alpha-alumina (space group R-3c, rhombohedral), C substituting for O paired with Mg substituting for Al, charge -1, spin 1, about C1 symmetry, nucleus: O with 4 Al at 1.85 to 1.97 Å, 2.69 Å from the atom with the most spin by HSE => smallest-magnitude principal value of the ¹⁷O hyperfine tensor -11.2 MHz, ¹⁷O HFC principal value Aii (second largest in magnitude) -11.4 MHz, largest-magnitude principal value of the ¹⁷O hyperfine tensor -21.4 MHz, core spin-polarisation contribution to A_iso(¹⁷O) 2.35 MHz
baddeleyite-type hafnium oxide, Pd substituting for Hf, charge -1, spin 1/2, about C1 symmetry, nucleus: O with 2 Hf at 1.99 to 2.06 Å and 1 Pd at 2.22 Å, 2.22 Å from the atom with the most spin by HSE => smallest-magnitude principal value of the ¹⁷O hyperfine tensor -72.2 MHz, ¹⁷O HFC principal value Aii (second largest in magnitude) -73.0 MHz, largest-magnitude principal value of the ¹⁷O hyperfine tensor -135 MHz, core spin-polarisation contribution to A_iso(¹⁷O) 16.6 MHz